Computed values

compound; case; functional; remark; cluster binding energy per atom vs. separated adatoms on the surface (positive = bound) [eV]
adsorbed Ti cluster of size n = 3 on Si(111) whose top Si atoms each carry one H; lowest form found, including any reaction with the surface; rev-vdW-DF2; "the same calculation in r2SCAN+rVV10 missed its lab check; it reacts with the surface, and a lower structure may well be missing"; 1.10